BaPd2As2 (space group P2/m), neutral barium monovacancy (VBa), 30-atom cell
functional: PBEsol
average outward movement of the atoms coordinating the defect site: -0.013 Å
max. displacement of host atoms: 0.079 Å

K2TaNbO6 (space group Fm-3m), neutral K vacancy, 30-atom cell
functional: PBEsol
average outward movement of the atoms coordinating the defect site: 0.020 Å
max. displacement of host atoms: 0.041 Å

GeSi2N4 (space group Pm), neutral germanium monovacancy (VGe) (site 1 of 2), 28-atom cell
functional: PBEsol
average outward movement of the atoms coordinating the defect site: 0.002 Å
max. displacement of host atoms: 0.214 Å

MgInAlO4 (space group R3m), neutral antisite indium on the aluminum sublattice (InAl), 28-atom cell
functional: PBEsol
average outward movement of the atoms coordinating the defect site: 0.180 Å
max. displacement of host atoms: 0.204 Å

B4 MgO, neutral magnesium monovacancy (VMg), 48-atom cell
functional: r2SCAN
average outward movement of the atoms coordinating the defect site: 0.216 Å
max. displacement of host atoms: 0.237 Å

CdZnSiO4 (space group I212121), neutral antisite zinc on the silicon sublattice (ZnSi), 28-atom cell
functional: PBEsol
average outward movement of the atoms coordinating the defect site: 0.229 Å
max. displacement of host atoms: 0.343 Å

AuIn2Sb2 (space group P-1), neutral Sb-on-Au antisite, 30-atom cell
functional: PBEsol
average outward movement of the atoms coordinating the defect site: 0.217 Å
max. displacement of host atoms: 0.398 Å

ScTaC2 (space group R-3m), neutral antisite tantalum on the scandium sublattice (TaSc), 28-atom cell
functional: PBE
average outward movement of the atoms coordinating the defect site: -0.056 Å
max. displacement of host atoms: 0.057 Å

TiSiC2 (space group P3m1), neutral carbon monovacancy (VC) (site 2 of 6), 36-atom cell
functional: r2SCAN
average outward movement of the atoms coordinating the defect site: -0.023 Å
max. displacement of host atoms: 0.075 Å

Ag6AlSn (space group Pmm2), neutral tin monovacancy (VSn), 32-atom cell
functional: PBE
average outward movement of the atoms coordinating the defect site: -0.052 Å
max. displacement of host atoms: 0.084 Å

LiAg2Al (space group Fm-3m), neutral aluminum monovacancy (VAl), 32-atom cell
functional: r2SCAN
average outward movement of the atoms coordinating the defect site: -0.047 Å
max. displacement of host atoms: 0.047 Å

BaSrTi2O6 (space group P4/mmm), neutral titanium monovacancy (VTi), 30-atom cell
functional: PBE
average outward movement of the atoms coordinating the defect site: 0.141 Å
max. displacement of host atoms: 0.227 Å

TiHf3C3N (space group R3m), neutral nitrogen monovacancy (VN), 32-atom cell
functional: PBE
average outward movement of the atoms coordinating the defect site: 0.038 Å
max. displacement of host atoms: 0.040 Å

TaW2MoSe8 (space group Pmm2), neutral W vacancy (site 1 of 2), 24-atom cell
functional: PBE+D3(BJ)
average outward movement of the atoms coordinating the defect site: 0.021 Å
max. displacement of host atoms: 0.117 Å

InAlAsSb (space group Pmm2), neutral arsenic monovacancy (VAs), 32-atom cell
functional: PBE
average outward movement of the atoms coordinating the defect site: -0.089 Å
max. displacement of host atoms: 0.625 Å

Li16Nb2N8O (space group R-3), neutral N vacancy (site 1 of 2), 27-atom cell
functional: PBE
average outward movement of the atoms coordinating the defect site: 0.104 Å
max. displacement of host atoms: 0.275 Å

ZrTa2Nb3N6 (space group Cm), neutral nitrogen monovacancy (VN) (next to 3 Nb and 3 Ta), 36-atom cell
functional: PBEsol
average outward movement of the atoms coordinating the defect site: -0.008 Å
max. displacement of host atoms: 0.041 Å

Pt2Al3 (space group P-3m1), neutral platinum monovacancy (VPt), 45-atom cell
functional: r2SCAN
average outward movement of the atoms coordinating the defect site: -0.013 Å
max. displacement of host atoms: 0.100 Å

ordered Ta0.5Nb0.5C (space group P4/mmm), neutral antisite niobium on the tantalum sublattice (NbTa), 32-atom cell
functional: PBEsol
average outward movement of the atoms coordinating the defect site: 0.011 Å
max. displacement of host atoms: 0.011 Å

4H-Ge (space group P63/mmc), neutral vacancy (VGe) (site 1 of 2), 72-atom cell
functional: PBEsol
average outward movement of the atoms coordinating the defect site: -0.425 Å
max. displacement of host atoms: 0.511 Å

Sn2SSe (space group R-3m), neutral S vacancy, 28-atom cell
functional: PBEsol
average outward movement of the atoms coordinating the defect site: -0.136 Å
max. displacement of host atoms: 0.203 Å

LiMnRhO4 (space group Imma), neutral manganese monovacancy (VMn), 28-atom cell
functional: PBEsol
average outward movement of the atoms coordinating the defect site: 0.243 Å
max. displacement of host atoms: 0.349 Å

LiSbBr4 (space group R-3m), neutral Sb-on-Li antisite, 24-atom cell
functional: PBE+D3(BJ)
average outward movement of the atoms coordinating the defect site: 0.041 Å
max. displacement of host atoms: 0.106 Å

ordered Si0.5Ge2.5N4 (space group Pm), neutral nitrogen monovacancy (VN) (site 6 of 8), 28-atom cell
functional: PBEsol
average outward movement of the atoms coordinating the defect site: 0.146 Å
max. displacement of host atoms: 0.828 Å